Computed values

Within DFT-PBE, Zn3S2Se in P3m1, trigonal (-2.4% biaxial strain parallel to (11-20)) is found to have an out-of-plane strain ε⊥ for the (11-20) orientation of 1.844 %. Within DFT-PBEsol, MgZn3O4 in P3m1 (-2.4% biaxial strain in the (11-20) plane) is found to have an out-of-plane strain ε⊥ for the (11-20) orientation of 2.825 %. TiWGe in P-62m, hexagonal (+0.5% biaxial strain parallel to (11-20)) was studied in DFT-r2SCAN, where its out-of-plane strain ε⊥ for the (11-20) orientation equals -0.576 %. Within DFT-PBE, CuGaSSe in P3m1, trigonal (-0.5% biaxial strain parallel to (11-20)) is found to have an out-of-plane strain ε⊥ for the (11-20) orientation of 0.539 %. Within DFT-PBEsol, α-trisilicon tetranitride (+3% biaxial strain parallel to (11-20)) is found to have an out-of-plane strain ε⊥ for the (11-20) orientation of -1.943 %. TaWMo2Se8 in P-6m2, hexagonal (-1.5% biaxial strain parallel to (11-20)) was studied in PBE+D3(BJ), where its out-of-plane strain ε⊥ for the (11-20) orientation equals 0.524 %. Within DFT-PBE, In2GaAlN4 in P3m1, trigonal (+1% biaxial strain parallel to (11-20)) is found to have an out-of-plane strain ε⊥ for the (11-20) orientation of -0.703 %. GaAlPAs in R3m (-1% biaxial strain in the (11-20) plane) was studied in DFT-PBEsol, where its out-of-plane strain ε⊥ for the (11-20) orientation equals 0.627 %.